Crystal  System  Theory  Remark  Result
o-Hf₀.₅Zr₀.₅O₂ (Pca2₁, polar)  (101) film at -2% biaxial strain, one quasi-random Hf16Zr16O64 cell, single domain, axis 1 the long one and 3 along the polarization as counted from fluorite  r2SCAN+rVV10  -  clamped-ion e33 0.65 C/m2; internal-strain contribution to the piezoelectric constant e33 -2.47 C/m2; C33 at fixed internal atomic coordinates 452 GPa
CH₃NH₂ adsorbed on CoSi(100) exposing both Co and Si atoms  -  rev-vdW-DF2  -  shortest adsorbate-to-substrate N–Co bond distance 2.02 Å; adsorbate C–H bond length 1.10 Å; adsorbate C–N bond length 1.48 Å; adsorbate N–H bond length 1.03 Å
(100) ScF₃ at the fivefold site  reaction Sc* + 3 F* + CH3OH(g) → Sc vacancy + ScF2(OCH3)(g) + HF(g) at a top Sc atom (originally bonded to 5 F), 1.62 nm² cell  rev-vdW-DF2//r2SCAN+rVV10  r2SCAN+rVV10 missed its lab check on which materials etch; the vacancy's form may be peculiar to r2SCAN+rVV10  total reaction energy per atom removed 5.51 eV
a 6-atom Ir cluster on α-cristobalite SiO2(101) with 2.4 OSiMe3 and 2.4 OH per nm²  lowest form found, unreacted with the surface  HSE06+D3(BJ)//r2SCAN+rVV10  the same calculation in r2SCAN+rVV10 missed its lab check; may include a change of the surface itself; an atom lies within the surface; rests on an intact structure that is metastable against reacting with the surface  binding energy per atom relative to isolated adatoms (positive = bound) 2.19 eV; E_b = (E_slab + n E_atom − E_cluster/slab)/n 3.85 eV; fragmentation energy into adsorbed clusters of 4 and 2 atoms 4.15 eV